| Formula | Symmetry | Case | Theory | Calculated Eg [eV] |
|---|---|---|---|---|
| BiRhBr6 | C2 | - | HSE06+D3 | 2.43 |
| Ti₂C | P-3m1 | - | rev-vdW-DF2 | 0.00 |
| La₂Rh₂In₃ | C2/m | - | HSE06 | 0.00 |
| CoAl6Ge2 | P-62m | (10-10) surface, 23.0 Å film | HISS | 0.00 |
| Ca₃Mg₂Ag(110) surface | P4/mmm | 7.9 Å thick | PBEsol | 0.00 |
| Hf5Co4Pd | P4/mmm | (110) surface, 8.8 Å film | HSE06 | 0.00 |
| CaZn4Al2 | I4/mmm | (101) surface, 4.1 Å film | HSE06 | 0.00 |
| Cu2ZrS3 | C2/m | (110) surface, 10.9 Å film | HSE06 | 1.73 |